[r2SCAN+rVV10] structurally rearranged, initially clean (001) face of monoclinic ZrO2 that has adsorbed 11.2 HBr molecules per square nanometer, 1.07 nm² cell (remark: a rebuilt layer, which a real surface needn't reach): vacuum level offset between the modified and unmodified surfaces (modified minus unmodified), referenced to the bulk-like region of the slab = 0.93 eV
[RPBE//r2SCAN+rVV10] pristine Cu2O(111) after adsorption of 2.4 HCl/nm², 1.24 nm² cell (remark: a rebuilt layer, which a real surface needn't reach): vacuum level offset between the modified and unmodified surfaces (modified minus unmodified), referenced to the bulk-like region of the slab = -0.18 eV
[RPBE//r2SCAN+rVV10] reconstructed fluorinated β-Ga2O3(010) with terminal and bridging F, after replacing 0.7 O per nm² by 2 F each, 1.37 nm² cell (remark: a rebuilt layer, which a real surface needn't reach): vacuum level offset between the modified and unmodified surfaces (modified minus unmodified), referenced to the bulk-like region of the slab = 0.10 eV
[HSE06//r2SCAN+rVV10] Ge(100)-(2×1), with one Cl on each dimer atom, after adsorbing 6.3 O per nm², 1.28 nm² cell (remark: a rebuilt layer, which a real surface needn't reach; r2SCAN+rVV10 missed its lab check on level shifts): vacuum level offset between the modified and unmodified surfaces (modified minus unmodified), referenced to the bulk-like region of the slab = -0.01 eV
[rev-vdW-DF2//r2SCAN+rVV10] restructured bare (0001) surface of β-Si3N4 following adsorption of 4.0 hydrogen atoms per square nanometer, 1.50 nm² cell: vacuum level offset between the modified and unmodified surfaces (modified minus unmodified), referenced to the bulk-like region of the slab = -0.98 eV
[r2SCAN+rVV10] initially bare GaN(10-10), after adsorbing 6.1 H per nm², 0.99 nm² cell: vacuum level offset between the modified and unmodified surfaces (modified minus unmodified), referenced to the bulk-like region of the slab = -0.08 eV
[RPBE//r2SCAN+rVV10] diamond(100)-(2×1) with each dimer atom capped by one H, plus 2.0 nm⁻² adsorbed HCl, 1.01 nm² cell (remark: a rebuilt layer, which a real surface needn't reach; r2SCAN+rVV10 missed its lab check on level shifts): vacuum level offset between the modified and unmodified surfaces (modified minus unmodified), referenced to the bulk-like region of the slab = 0.70 eV
[HSE06//r2SCAN+rVV10] initially bare (100) surface of MgO after O→S exchange of 0.7 per nm², 1.41 nm² cell: vacuum level offset between the modified and unmodified surfaces (modified minus unmodified), referenced to the bulk-like region of the slab = 0.49 eV
[rev-vdW-DF2//r2SCAN+rVV10] clean (2×2) adatom-reconstructed Si(111) surface, with rest atoms, after uptake of 3.9 Cl atoms/nm², 1.53 nm² cell (remark: r2SCAN+rVV10 missed its lab check on level shifts): vacuum level offset between the modified and unmodified surfaces (modified minus unmodified), referenced to the bulk-like region of the slab = 0.52 eV
[r2SCAN+rVV10] pristine GaAs(110) after adsorption of 0.7 HBr/nm², 1.35 nm² cell (remark: this method missed its lab check on level shifts): vacuum level offset between the modified and unmodified surfaces (modified minus unmodified), referenced to the bulk-like region of the slab = 0.24 eV
[r2SCAN+rVV10] initially bare monoclinic WO3(001), after replacing 0.9 O per nm² by 2 Br each, 1.08 nm² cell: vacuum level offset between the modified and unmodified surfaces (modified minus unmodified), referenced to the bulk-like region of the slab = 0.22 eV
[rev-vdW-DF2//r2SCAN+rVV10] restructured a-Al2O3 with F after substituting 2 F for each of 3.6 O atoms per nm², 1.11 nm² cell (remark: a rebuilt layer, which a real surface needn't reach; one patch of a glass that a learned potential made): vacuum level offset between the modified and unmodified surfaces (modified minus unmodified), referenced to the bulk-like region of the slab = -0.24 eV
[HSE06//r2SCAN+rVV10] initially bare rutile SnO2(110), after replacing 3.1 O per nm² by S, 1.29 nm² cell (remark: sensitive to the slab's thickness): vacuum level offset between the modified and unmodified surfaces (modified minus unmodified), referenced to the bulk-like region of the slab = -0.29 eV
[HSE06//r2SCAN+rVV10] initially bare bixbyite Y2O3(111), after replacing 6.2 O per nm² by S, 1.94 nm² cell (remark: a rebuilt layer, which a real surface needn't reach): vacuum level offset between the modified and unmodified surfaces (modified minus unmodified), referenced to the bulk-like region of the slab = 2.13 eV
[r2SCAN+rVV10] HF-covered tetragonal SrTiO3(001), SrO-terminated, at 5.0 HF per nm², starting from the bare surface, 1.21 nm² cell (remark: a rebuilt layer, which a real surface needn't reach): vacuum level offset between the modified and unmodified surfaces (modified minus unmodified), referenced to the bulk-like region of the slab = 2.59 eV
[rev-vdW-DF2//r2SCAN+rVV10] a-Si2N2O surface with 1.7 NH2, 3.4 OH and 3.4 NH per nm², after 0.8 HF per nm² have adsorbed, 1.18 nm² cell (remark: a rebuilt layer, which a real surface needn't reach; one patch of a glass that a learned potential made; the starting surface has a lower form): vacuum level offset between the modified and unmodified surfaces (modified minus unmodified), referenced to the bulk-like region of the slab = 0.12 eV
[rev-vdW-DF2//r2SCAN+rVV10] clean hexagonal La2O3(0001) surface after substitution of 5.8 O nm⁻² by 2 Br each, 1.20 nm² cell (remark: a rebuilt layer, which a real surface needn't reach): vacuum level offset between the modified and unmodified surfaces (modified minus unmodified), referenced to the bulk-like region of the slab = 1.45 eV